crystal & space group & method & calculated least direct gap [eV] & calculated band gap with spin-orbit coupling [eV] & density [g/cm³] & energy above competing phases [meV/atom] \\
\hline
BeGeAsP & No. 9 & HSE06 & 1.71 & 1.31 & 4.21 & 4 \\